DFT results

r2SCAN meta-GGA gives As3 Gd4 O16 Si1 (No. 115) a density of 5.86 g/cm^3, an E$_{hull}$ (compound itself excluded from the hull) of 50 meV/atom and a cohesive energy per atom of 5.78 eV atom⁻¹.

r2SCAN meta-GGA predicts that Ti3TaSi4 (Pm) has a density of 6.13 g/cm^3, an E$_{hull}$ (compound itself excluded from the hull) of 17 meV/atom, a cohesive energy per atom of 5.79 eV atom⁻¹ and a DOS at E$_{F}$ of 0.47 per eV per atom.

r2SCAN meta-GGA gives the scandium hafnium nitride Sc$_{4}$Hf$_{2}$N$_{5}$ (No. 12) a density of 7.28 g/cm^3, an E$_{hull}$ (compound itself excluded from the hull) of 41 meV/atom, a cohesive energy per atom of 6.75 eV atom⁻¹ and a DOS at E$_{F}$ of 0.30 per eV per atom.

r2SCAN+rVV10 gives KBa2MgMn4As5 (P4mm) a density of 5.04 g/cm^3, an E$_{hull}$ (compound itself excluded from the hull) of 21 meV/atom and a cohesive energy per atom of 3.74 eV atom⁻¹.

r2SCAN meta-GGA predicts that Ir8ZnAl7 (Pm-3m) has a density of 13.89 g/cm^3, an E$_{hull}$ (compound itself excluded from the hull) of -3 meV/atom, a cohesive energy per atom of 6.20 eV atom⁻¹ and a DOS at E$_{F}$ of 0.10 per eV per atom.

r2SCAN meta-GGA predicts that C14 Laves phase TiCr$_{2}$ (spin polarization neglected) has a density of 6.34 g/cm^3, a cohesive energy per atom of 3.77 eV atom⁻¹ and a DOS at E$_{F}$ of 0.535 per eV per atom.

r2SCAN+rVV10 gives CsTaMoSe2S2 (Pmm2) (no spin) a density of 6.10 g/cm^3 and a cohesive energy per atom of 5.00 eV atom⁻¹.

r2SCAN meta-GGA gives CaSb2O4 (C2/m) a density of 4.80 g/cm^3, an E$_{hull}$ (compound itself excluded from the hull) of 2 meV/atom and a cohesive energy per atom of 4.67 eV atom⁻¹.

r2SCAN+rVV10 predicts that the yttrium actinium sulfide YAcS$_{3}$ (No. 62) has a density of 5.22 g/cm^3, an E$_{hull}$ (compound itself excluded from the hull) of -3 meV/atom and a cohesive energy per atom of 6.00 eV atom⁻¹.

r2SCAN meta-GGA gives YOsAl2 (Cmcm) a density of 7.19 g/cm^3, an E$_{hull}$ (compound itself excluded from the hull) of 93 meV/atom, a cohesive energy per atom of 5.39 eV atom⁻¹ and a DOS at E$_{F}$ of 0.71 per eV per atom.

r2SCAN+rVV10 gives Ge30 Mo1 Na1 Te32 (No. 160) a density of 6.13 g/cm^3, an E$_{hull}$ (compound itself excluded from the hull) of 53 meV/atom and a cohesive energy per atom of 3.32 eV atom⁻¹.

r2SCAN+rVV10 predicts that I1 K1 O6 Si1 (No. 149) has a density of 3.91 g/cm^3 and a cohesive energy per atom of 4.25 eV atom⁻¹.

r2SCANh predicts that Ba16 Bi8 In7 La1 O48 (No. 225) has a density of 7.60 g/cm^3 and an E$_{hull}$ (compound itself excluded from the hull) of 7 meV/atom.

r2SCAN meta-GGA predicts that Be2 O8 Te3 (No. 15) has a density of 4.56 g/cm^3, an E$_{hull}$ (compound itself excluded from the hull) of 43 meV/atom and a cohesive energy per atom of 4.46 eV atom⁻¹.

r2SCAN meta-GGA gives Ca2 Ga1 N4 P1 (No. 82) a density of 3.97 g/cm^3, an E$_{hull}$ (compound itself excluded from the hull) of 86 meV/atom and a cohesive energy per atom of 4.77 eV atom⁻¹.

r2SCANh gives Ag8 Ga7 Mg16 S32 Tl1 (No. 111) a density of 3.46 g/cm^3.

r2SCAN meta-GGA predicts that Ta2MnCo3 (P63/mmc) has a density of 12.65 g/cm^3, a cohesive energy per atom of 5.68 eV atom⁻¹ and a DOS at E$_{F}$ of 1.157 per eV per atom.

r2SCAN meta-GGA predicts that Co6 H5 O12 (No. 11) has a density of 5.35 g/cm^3, an E$_{hull}$ (compound itself excluded from the hull) of -7 meV/atom and a cohesive energy per atom of 4.45 eV atom⁻¹.

r2SCAN meta-GGA gives intermetallic VW$_{2}$Mo$_{2}$ (No. 139) a density of 13.31 g/cm^3, an E$_{hull}$ (compound itself excluded from the hull) of 6 meV/atom, a cohesive energy per atom of 6.46 eV atom⁻¹ and a DOS at E$_{F}$ of 0.34 per eV per atom.

r2SCAN+rVV10 predicts that the barium palladium sulfide BaPdS$_{2}$ (No. 63) has a density of 5.05 g/cm^3, an E$_{hull}$ (compound itself excluded from the hull) of 17 meV/atom and a cohesive energy per atom of 4.63 eV atom⁻¹.

r2SCAN meta-GGA gives Ag15 In1 S16 Se8 Sn7 Tc1 (No. 1) a density of 5.14 g/cm^3, an E$_{hull}$ (compound itself excluded from the hull) of 77 meV/atom and a cohesive energy per atom of 3.25 eV atom⁻¹.

r2SCAN meta-GGA gives Al4SnO8 (P-1) a density of 4.35 g/cm^3, an E$_{hull}$ (compound itself excluded from the hull) of 113 meV/atom and a cohesive energy per atom of 5.97 eV atom⁻¹.

r2SCAN meta-GGA gives VNiPt (Imm2) a density of 13.15 g/cm^3, an E$_{hull}$ (compound itself excluded from the hull) of 27 meV/atom, a cohesive energy per atom of 5.45 eV atom⁻¹ and a DOS at E$_{F}$ of 0.77 per eV per atom.

r2SCAN+U predicts that Ge1 O32 Ti1 W7 Y7 (No. 1) has a density of 7.03 g/cm^3 and an E$_{hull}$ (compound itself excluded from the hull) of 87 meV/atom.

r2SCAN meta-GGA gives the magnesium cadmium oxide MgCd$_{3}$O$_{4}$ (No. 31) a density of 5.88 g/cm^3, an E$_{hull}$ (compound itself excluded from the hull) of 88 meV/atom and a cohesive energy per atom of 3.63 eV atom⁻¹.

r2SCAN meta-GGA gives BeZrI6 (Cm) a density of 4.35 g/cm^3, an E$_{hull}$ (compound itself excluded from the hull) of 42 meV/atom and a cohesive energy per atom of 3.02 eV atom⁻¹.

r2SCAN+rVV10 gives H1 I1 Na2 (No. 129) a density of 3.14 g/cm^3, an E$_{hull}$ (compound itself excluded from the hull) of 17 meV/atom and a cohesive energy per atom of 2.38 eV atom⁻¹.

r2SCAN meta-GGA predicts that ZnAl2P2S (Pmn21) has a density of 2.92 g/cm^3 and a cohesive energy per atom of 3.89 eV atom⁻¹.

r2SCAN meta-GGA predicts that intermetallic Fe$_{3}$Pt (No. 123) has a density of 11.70 g/cm^3, an E$_{hull}$ (compound itself excluded from the hull) of 38 meV/atom, a cohesive energy per atom of 5.09 eV atom⁻¹ and a DOS at E$_{F}$ of 0.80 per eV per atom.

r2SCAN+rVV10 predicts that the cesium zinc telluride Cs$_{4}$ZnTe$_{5}$ (No. 15) has a density of 4.87 g/cm^3, an E$_{hull}$ (compound itself excluded from the hull) of 24 meV/atom and a cohesive energy per atom of 2.71 eV atom⁻¹.

vdW-DF3-opt2 predicts that the barium zirconium titanium sulfide Ba$_{10}$Zr$_{4}$TiS$_{20}$ (No. 87) has a density of 4.28 g/cm^3 and an E$_{hull}$ (compound itself excluded from the hull) of 5 meV/atom.

r2SCAN meta-GGA predicts that C3 O2 Zr4 (No. 166) has a density of 6.37 g/cm^3, an E$_{hull}$ (compound itself excluded from the hull) of 100 meV/atom, a cohesive energy per atom of 7.50 eV atom⁻¹ and a DOS at E$_{F}$ of 0.09 per eV per atom.